Simulation summary

Calculations on La5Zn2Sn (space group I4/mcm) with r²SCAN yield a percent expansion of the a axis for 1% volume expansion of 0.31 and a percent change in lattice parameter c per 1% change in volume of 0.38.